Simulation summary

According to r2SCAN meta-GGA, the (0001) surface of Hf3PbB5 (space group R-3m) (remark: on (0001), next to Pb) has a r2SCAN activation energy for H$_{2}$ dissociation from the gas phase of 1.89 eV, a H$_{2}$ dissociated-state energy with the fragments next to each other (r2SCAN meta-GGA) of 1.53 eV and a r2SCAN TS energy for H$_{2}$ dissociation relative to the gas-phase molecule and clean surface of 1.89 eV. According to r2SCAN+U, Y$_{6}$CoV$_{5}$O$_{24}$ (space group F222, no. 22) has a bulk elastic modulus of 137 GPa. According to r2SCAN meta-GGA, the (104) surface of ZnPdSe2 (space group P42/mmc) has a γ$_{surf}$ of 0.62 J m-2. At the r2SCAN+U level, BaNiAs$_{2}$O$_{7}$ (space group P2$_{1}$/c, no. 14) shows a calculated bandgap energy of 3.62 eV. At the r2SCAN meta-GGA level, Au$_{2}$InAl$_{2}$Sn (space group P4/nmm, no. 129) shows a net magnetic moment μ of 0.00 μB per atom. At the r2SCAN+rVV10 level, the (110) BaSrSb surface (space group I4/mmm, no. 139) shows a WF of 2.13 eV. At the r2SCAN meta-GGA level, TaMoN2 (space group Pnma) shows a volumetric mass density of 12.12 g/cm^3, a cohesive energy E$_{c}$ of 6.70 eV atom⁻¹ and a DOS at the Fermi level of 0.185 per eV per atom. According to HSE06, of the electrons alone, at long wavelengths, Lu2GaAlO6 (space group P21/c) has a linear birefringence of 0.029 and an index of refraction (n) of 1.957. At the r2SCAN meta-GGA level, Ni$_{7}$Si (space group P4/mmm, no. 123) shows a net transport spin polarization along the majority-spin direction of 36 %, a minimum plasma energy ħω_p over all directions of 2.64 eV, a maximum directional plasma frequency ω$_{p}$,max of 3.77 eV, a ρλ product of 12.9 10⁻¹⁶ Ω m², a ρ × λ (best axis) of 10.8 10⁻¹⁶ Ω m² and a resistivity scaling figure of merit ρ$_{0}$ × λ (worst axis) of 21.4 10⁻¹⁶ Ω m². At the r2SCAN meta-GGA level, Zr$_{9}$Ta$_{7}$N$_{24}$ (space group R3, no. 146) shows a heat of formation of -1.53 eV atom⁻¹. According to r2SCAN meta-GGA, SrLa$_{6}$ThZr$_{6}$N$_{14}$ (space group R$\bar{3}$, no. 148) has a heat of formation of -1.66 eV atom⁻¹. At the r2SCAN+rVV10 level, SnIr$_{2}$Te$_{2}$S (space group Pm, no. 6) shows a volume per atom of 21.3 Å^3/atom. According to RPBE, the (210) FeB-type hafnium monosilicide surface (remark: on (210), C next to Hf, H to Hf and Si) has an activation barrier E$_{a}$ for dissociating gaseous CH$_{4}$ on the surface, calculated with the RPBE functional of 1.23 eV, a DFT-RPBE transition state energy for dissociative chemisorption of CH$_{4}$ of 1.23 eV and an E$_{ads}$(dissociated CH$_{4}$, adjacent fragments, RPBE) of 1.12 eV. At the r2SCAN meta-GGA level, PdPt$_{2}$Ag$_{12}$Au$_{21}$ (space group Pmmm, no. 47) shows a net magnetic moment μ of 0.00 μB per atom. At the r2SCAN+rVV10, for its lowest face level, PbSn7Te8 (space group Fm-3m) shows an E$_{surf}$ of 0.34 J m-2. According to r2SCAN meta-GGA, PtGa (space group P63/mmc) (elements: metals) has a minimum swap energy ΔE$_{swap}$ over pairs of unlike atoms of 2.90 eV. According to r2SCAN+rVV10, Mg$_{3}$CrGa$_{12}$As$_{16}$ (space group I$\bar{4}$3m, no. 217) has a volumetric mass density of 4.84 g/cm^3, a formation energy with respect to competing phases of 133 meV/atom, a cohesive energy E$_{c}$ of 3.30 eV atom⁻¹ and a DOS at the Fermi level of 0.24 per eV per atom. At the HSE06 hybrid DFT level, Mg$_{10}$Cd$_{4}$SnTe$_{16}$ (space group Imm2, no. 44) shows a calculated bandgap energy of 1.38 eV. At the r2SCAN meta-GGA level, the (001) La$_{2}$Pb$_{5}$Sn$_{3}$ surface (space group P4/mmm, no. 123) shows a WF of 3.71 eV. According to r2SCAN meta-GGA, KBa$_{3}$Sr$_{4}$Ir$_{4}$Ta$_{4}$O$_{24}$ (space group P$\bar{4}$2m, no. 111) has a volumetric mass density of 8.63 g/cm^3, a formation energy with respect to competing phases of 18 meV/atom, a cohesive energy E$_{c}$ of 6.17 eV atom⁻¹ and a DOS at the Fermi level of 0.33 per eV per atom. At the r2SCAN meta-GGA level, ScHf$_{2}$IrGeAs (space group Pmmn, no. 59) shows a bulk elastic modulus of 132 GPa. At the r2SCAN+rVV10 level, the (011) Sr$_{2}$BiO$_{4}$ surface (space group Pbam, no. 55) shows a γ$_{surf}$ of 0.81 J m-2. At the r2SCAN+U+rVV10 level, MoB$_{2}$O$_{6}$ (space group P2/c, no. 13) shows a bulk elastic modulus of 42 GPa. At the r2SCAN+rVV10 level, Zr6TaIn3C6Bi2 (space group P-3m1) shows a heat of formation of -0.73 eV atom⁻¹. According to HSE06 hybrid DFT, Mg$_{10}$Ni$_{3}$O$_{16}$ (space group C2/m, no. 12) (non-spin-polarized) has a calculated minimum direct band gap of 3.20 eV and a volumetric mass density of 3.95 g/cm^3. According to r2SCAN+rVV10, ZnInGaS4 (space group I-4) has a bulk elastic modulus of 49 GPa. At the r2SCAN+rVV10 level, KY$_{2}$Zr$_{3}$N$_{6}$ (space group P$\bar{3}$m1, no. 164) shows a volumetric mass density of 5.74 g/cm^3, a formation energy with respect to competing phases of -9 meV/atom, a cohesive energy E$_{c}$ of 6.53 eV atom⁻¹ and a DOS at the Fermi level of 0.08 per eV per atom. At the r2SCAN+U level, BaNi3CoO8 (space group R-3m) shows a heat of formation of -1.30 eV atom⁻¹. According to r2SCAN+rVV10, SnGe$_{2}$S$_{6}$ (space group Fdd2, no. 43) has a net magnetic moment μ of 0.00 μB per atom. At the PET-MAD, on structures that it relaxed and DFT didn't level, the (101) surface of PtCd (space group P4/mmm) (remark: on (101), next to Pt) shows a H$_{2}$ dissociation final-state energy E$_{FS}$ (adjacent fragments, ML potential energies and geometries) of -0.85 eV. At the r2SCAN meta-GGA level, YNi$_{4}$Zn (space group P$\bar{6}$m2, no. 187) shows a volume per atom of 13.7 Å^3/atom. At the r2SCAN+rVV10 level, SnTeO$_{4}$F$_{2}$ (space group P$\bar{4}$2$_{1}$m, no. 113) (non-spin-polarized) shows a heat of formation of -1.71 eV atom⁻¹.